amorphous ternary oxide containing indium and zinc in a mole ratio of 2 to 1, In atom (neighbours O at 2.05, 2.08, 2.16, 2.19 and 2.21 Å; nearest metal In at 3.04 Å; 2.76 Å from the defect) at an O vacancy (charge +2; the missing O was bonded to 3 In; nearest metals In at 2.2 Å, In at 2.2 Å, In at 2.8 Å, In at 3.3 Å and In at 3.6 Å) by HSE06 ΔSCF on r2SCAN geometries (remark: not checked against measurements; a learned potential made the glass; includes a lasting rearrangement of the glass; without the cell's charged background, about 0.2 eV higher per unit of positive charge) => core-level In 3d binding-energy shift (relative to its element's mean in the defect-free film) 0.42 eV
(101) surface of α-cristobalite SiO2 with a single-silanol density of 4.9 nm⁻², surface O atom (bonded to Si, and to Hf of the adsorbate; 0.3 Å below the adsorbate-free surface's top heavy atom) beside the adsorbed product of the step O-Hf(NEtMe)3* + tBuOH → O-Hf(NEtMe)2(OtBu)* + HNEtMe (earlier: Hf(NEtMe)4 binds at O-H and loses NEtMe as HNEtMe), surface concentration Γ = 0.61 nm⁻² by r2SCAN ΔSCF on r2SCAN+rVV10 geometries (remark: its lab check passed, but had no case like this; the product may have lower forms) => core-level O 1s binding energy (from the vacuum level of the adsorbate-free surface, calibrated to one measured line) 536.38 eV, core-level O 1s binding-energy shift (relative to the substrate's own line) -1.59 eV, initial-state part of the O 1s shift (relative to the substrate's own line) -0.91 eV, final-state (screening) part of the O 1s shift (relative to the substrate's own line) -0.68 eV
O vacancy near the interface of HfO2/SiO2 on Si(001), amorphous HfO2 side of the first SiO2/HfO2 boundary, interface 2, depth 2.7 Å, site coordinated to 3 Hf by TASK (remark: one site in one model; a lower structure may be missing; the same calculation in HSE06 missed its lab check) => transition level above valence band of Si (+2/+1) 0.46 eV
gas-phase proton-transfer reaction HfCl4 + HI → HfCl3I + HCl by PBE0-D3(BJ)//ωB97X-D3(BJ) (remark: the same calculation in ωB97M-V missed its lab check on activation energies) => activation enthalpy at 298 K (from separated reactants, singlet path) 21.5 kJ/mol
rutile TiO2 with 1 Ga for Ti and 1 P for Ti in 8 formula units, lowest arrangement found, stress-free, space group Cm by DD-PBE0 on r2SCAN+rVV10 geometries (remark: not checked against measurements; functionals give different space groups) => calculated band gap 3.46 eV
loss of one Cl atom from adsorbed BHCl to the Co(0001) surface, leaving BH* and Cl* by rev-vdW-DF2 => B-Cl distance in the transition state (breaking bond) 2.01 Å, magnitude of the transition state's imaginary frequency (rigid slab) 85 cm-1, net Bader charge on the adsorbate in the transition state -0.37 e, zero-point correction to the forward barrier -0.01 eV
amorphous HfO2 with 6.7 OH per nm², H2O adsorbed on a full inhibitor layer of methanesulfonic acid (bound by MeSO3H + OH* → CH3SO3* + H2O; 4.2 per nm²), 1.19 nm² cell by r2SCAN+rVV10 (remark: one patch of a glass that a learned potential made) => change in the cell's dipole moment on adsorption (positive if its positive end points outward) 0.00 e Å, zero-point correction to the adsorption energy 0.11 eV, harmonic entropy of adsorption (250 °C, 1 bar) -154 J/(mol K)
reaction Cu(CH3CH(CH2)CH3)* + H* → Cu* + CH3CH(CH3)CH3* on Al-terminated θ-CuAl2(001) by rev-vdW-DF2 (remark: this method missed its lab check; a lower minimum lies just before the saddle) => activation barrier from the separately adsorbed reactants 0.69 eV
B-Nb2O5 in C2/c, Ge on Nb's site by HSE => distance from the Ge atom to its nearest neighbour, O (charge +1) 1.77 Å, displacement of the Ge atom from the lattice site (charge +1) 0.21 Å, distance from the Ge atom to its nearest neighbour, O (charge 0) 1.87 Å, displacement of the Ge atom from the lattice site (charge 0) 0.25 Å, distance from the Ge atom to its nearest neighbour, O (charge -1) 1.82 Å, displacement of the Ge atom from the lattice site (charge -1) 0.16 Å
melt-quenched amorphous InGaZnO4 (quench rate 3 K/ps), O atom (bonded to 2 In and 1 Ga; to 1 In, 1 Ga and 1 Zn without the defect; 3.06 Å from the defect) at an O vacancy holding two H (charge +2; as one H on metal and a hydroxyl; the missing O was bonded to 2 In and 1 Zn; nearest metals In at 2.1 Å, Zn at 2.1 Å, In at 2.2 Å, Ga at 2.9 Å and Zn at 3.4 Å) by LAK on r2SCAN geometries (remark: such values missed their lab check; a learned potential made the glass) => quadrupole coupling C_Q of ¹⁷O 5.11 MHz
clean C54 TiSi2(001) surface, surface Ti atom (bonded to H and 8 Si; 0.1 Å above the adsorbate-free surface's top heavy atom) beside intact adsorbed SiH4, surface concentration Γ = 0.64 nm⁻² by PBEsol ΔSCF on r2SCAN+rVV10 geometries (remark: its lab check passed, but had no case like this; the thin slab distorts; the surface is metastable, as it has a lower form; its calibration, in a metal, may not carry over) => core-level Ti 2p3/2 binding energy (from the Fermi level, calibrated to one measured line) 453.89 eV
reaction Ru(Me-amd)(CO)* → Ru(Me-amd)* + CO* on Ru(0001), Me-amd: N,N'-dimethylacetamidinate by rev-vdW-DF2 (remark: close to its periodic image, so may depend on the cell's size) => Ru-C distance in the transition state (breaking bond) 3.79 Å, magnitude of the transition state's imaginary frequency (rigid slab) 110 cm-1, net Bader charge on the adsorbate in the transition state -0.61 e, zero-point correction to the forward barrier -0.01 eV
single Cu adatom on the Mo_0.75Pt_0.25 top layer of Mo(110) by r2SCAN+rVV10 (remark: not checked against measurements; the added element's arrangement is assumed) => hopping diffusion barrier in the easiest direction 0.419 eV, barrier for exchange with a surface atom 0.863 eV
zircon-type hafnium(IV) silicate, Si-site vacancy, charge +1, spin 3/2, about Cs symmetry, nucleus: O with 1 O at 1.31 Å and 2 Hf at 2.15 to 2.79 Å, 5.59 Å from the atom with the most spin by r2SCAN on HSE06 geometries (remark: this charge is never the stable one; a lower, rearranged state exists; the state is in doubt; the ground state is unsure) => quadrupole coupling eQVzz/h of ¹⁷O -13.9 MHz, net spin on the atom (in its Voronoi cell) 0.462 electrons
I in place of one Ta atom 4.6 Å below the Ta(110) surface by r2SCAN+rVV10 on rescaled rev-vdW-DF2 geometries (remark: the same calculation in rev-vdW-DF2 missed its lab check on pure metals) => substitution energy (I taken from gaseous HI minus ½ H2, Ta returned to solid Ta) 1.80 eV
L12 Rh3Ti by RPBE (remark: not checked against measurements) => squared Drude plasma energy 34.3 eV²
zinc-blende InP in F-43m, interstitial K by DD-RSH-CAM (remark: a lower state may be missing; this method missed its lab check) => highest stable charge 1 e, lowest stable charge 0.00 e
Pt_2 adsorbed on NH-for-N substituted TiN(111) (the next N layer fully replaced by NH) by r2SCAN+rVV10 (remark: an idealized termination; this method missed its lab check; reactions weren't searched for, so a lower one may exist) => energy of a form that breaks surface bonds, relative to the lowest intact form -1.05 eV
reaction W((CH3)3CN)* → W* + (CH3)3CN* on Si-terminated tetragonal WSi2(112) by harmonic transition-state theory on r2SCAN+rVV10//rev-vdW-DF2 (remark: the same calculation in rev-vdW-DF2 missed its lab check on barriers; no saddle was found on the path) => log10 of the forward rate constant in s⁻¹ (200 °C) -1.6, log10 of the forward rate constant in s⁻¹ (300 °C) 0.9, log10 of the forward rate constant in s⁻¹ (400 °C) 2.6, log10 of the backward rate constant in s⁻¹ (300 °C, per site at unit coverages) 10.2
polar orthorhombic ZrO2 (Pca2₁) with N on 3.12% of anion sites, charge-compensated by vacancies on 1.56% of O sites, (111) film, ε_biaxial = +2%, Zr32O61N2 per cell, monodomain, long axis ∥ x_1, P (vs. fluorite) along +x_3 by LDA (remark: not checked against measurements) => piezoelectric constant d33,f of a clamped film (along its normal) 0.99 pm/V
sublimation 1/2 In2(C2H6NO)2(Me)4(s) → InC4H12NO(g) (C2H6NO has SMILES CN(C)[O-]), molecular solid in P21/c, primitive cell of 2 formula units, assumed to pack like the corresponding gallium compound by rev-vdW-DF2 (remark: this method missed its lab check on differences between like compounds; probably too high, as the crystal has no thermal expansion or disorder; the real compound may be bridged, and far less volatile) => sublimation entropy at 298 K and 1 bar 213 J/(mol K)
the reaction CO2* → CO* + O* on Si-terminated NbSi2(10-12) by rev-vdW-DF2 (remark: not checked against measurements; the surface itself rearranges) => reaction energy (each species adsorbed separately) -1.54 eV
Co impurity in the coherent twin boundary (Σ3 [1-10](111) symmetric tilt) of FCC Cu, replacing Cu, 3.01 solute atoms per nm² by PBEsol + Landauer transport (remark: the same calculation in r2SCAN missed its lab check on pure metals' clean boundaries; the solute hardly binds there; the solute's site lies off the boundary plane; the functionals differ widely on the added resistance; what a magnetic solute adds depends strongly on the functional; may not be converged) => specific resistance added to the clean boundary's 0.247 fΩ m², specific resistance 0.273 fΩ m², mean electron reflection probability 23.4 %, Landauer conductance per area 0.8542 ×10¹⁵ S/m²
freestanding (110)-oriented film of rocksalt MgO (Fm-3m, 10 cation layers thick), 7 adsorbed H2O per face in a 2×2 cell (50 Å²) by r2SCAN+rVV10 (remark: not checked against measurements) => effective coordination number in cation layer 1 (counted from the surface, mean of both faces) 5.8, effective coordination number in cation layer 2 (counted from the surface, mean of both faces) 6.0, effective coordination number in cation layer 3 (counted from the surface, mean of both faces) 6.0, effective coordination number in cation layer 4 (counted from the surface, mean of both faces) 6.0, effective coordination number in cation layer 5 (counted from the surface, mean of both faces) 6.0